First-principles data

We ran PET-OMAD-S (machine-learned potential) on LaAuO2 (R-3m) (remark: without LO-TO splitting) and found that its highest phonon wavenumber at q = 0 (without LO–TO splitting) is 615 cm^-1.

We ran MACE-MPA-0 (machine-learned potential) on intermetallic AuAg7InPb (Pm, no. 6) and found that its bulk modulus is 62 GPa.

When W4HfCN4 (R3m) is calculated with PBE (remark: doubtful: it includes the strain energy of another functional's geometry), the ΔH_f is -0.1 eV atom⁻¹.

We ran LDA on ordered InAs0.4Sb0.6 (R3m, no. 160) (at 2 GPa) and found that its theoretical energy gap is 0.0 eV. Experiment gives InAs0.4Sb0.6 (alloy, F-43m) at ambient pressure an optical gap of 0.1 eV (298 K, approximate composition of gap minimum; may be raised by Moss-Burstein shift, optical absorption).

When a sheet of TiSnSe4 (-1% biaxial strain in its plane) is calculated with PET-OMat-S (machine-learned potential), the strain energy is 1.760 meV atom⁻¹ and the average in-plane stress σ_2D (+ tensile, − compressive) is -0.712 N/m.

We ran PBEsol on Ge2PdPt5Si (Amm2, no. 38) ((001)-plane biaxial strain: +2.4%) and found that its density of states N(E) averaged over approximately E_F ± 0.2 eV is 0.214 states/eV per atom, its strain energy is 8.650 meV atom⁻¹ and its mean biaxial stress (tension positive) is 3.797 GPa.

We ran MACE-MPA-0+D3(BJ) (machine-learned potential) on the lithium palladium hydride Li2PdH4 (I4/mmm, no. 139) and found that its elastic stiffness coefficient c44 is 9.69 GPa and its Poisson's ratio (Voigt–Reuss–Hill average) is 0.302.

We ran r2SCAN on the strontium titanium tantalum oxide Sr2TiTaO6 (P4/mmm, no. 123) (under +2.25% shear between [110] and [001]) and found that its density of states N(E) averaged over approximately E_F ± 0.2 eV is 0.212 states/eV per atom, its strain energy is 1.794 meV atom⁻¹ and its shearing stress is 2.048 GPa.

We ran r2SCAN on PbFCl-type BrFSr (under uniaxial strain of -2% in the [110] direction) and found that its effective mass of electrons is 0.52 m_0.

When the zinc tin oxide ZnSn3O4 (I4mm, no. 107) (under uniaxial strain of -2% in the [001] direction) is calculated with r2SCAN+D3(BJ), the effective mass of electrons is 0.32 m_0.

We ran PBEsol on Cd2ZnS2Se (P3m1) (+1.5% biaxial strain in the (0001) plane) and found that its cell parameter a is 4.114 angstrom, its c lattice constant is 19.98 angstrom, its crystallographic density D_x is 4.915 g/cm³, its mean nearest-neighbour distance is 2.483 angstrom, its min. S–1NN distance is 2.451 angstrom and its distance from sulfur to the furthest atom in its first coordination sphere is 2.532 angstrom.

When CdI2-type Te2V is calculated with PBE+D3(BJ), the net magnetization is 0.2 μB/atom.

We ran RPBE on Pb3GeSn2 (Cm) and found that its density of states N(E) averaged over approximately E_F ± 0.2 eV is 0.189 states/eV per atom.

We ran HSE06 on ordered Zr0.5Hf0.5O2 (I-4m2, no. 119) and found that its theoretical smallest direct gap is 5.989 eV.

We ran PBE+D2 on IIn2P (P-6m2, no. 187) and found that its harmonic mean of the directional hole effective masses is 5.072 m_0.

When GeSiO4 (P21) is calculated with PBEsol, the effective mass of electrons is 0.55 m_0.